First-principles data

Within LAK on r2SCAN geometries, an In atom (bonded to 6 O; 3.58 Å from the defect) at interstitial H (charge +1; as a hydroxyl; nearest metals Zn at 2.4 Å, In at 2.6 Å, Ga at 2.6 Å, In at 2.8 Å and In at 2.9 Å) in amorphous InGaZnO4 generated with a cooling rate of 270 K/ps (remark: such values missed their lab check, which had only other elements; a learned potential made the glass) is found to have a ¹¹⁵In nuclear quadrupole coupling constant (C_Q) of -91 MHz.